Calculated properties

Q: What does HSE06+D3(BJ) give for a Ca dopant on a Cu site in CuO₃Si [Pmma, No. 51] (substitution level 1/8) (remark: not the ground state)?
A: The substitution energy is -4.8 eV.

Q: What does vdW-DF2 give for Ga substituting for Zn (site 1 of 2) in MgTiRh4Zn2 [P4/mmm] (1 in 8) (remark: doubtful: it includes the strain energy of another functional's geometry)?
A: The substitution energy is -0.6 eV.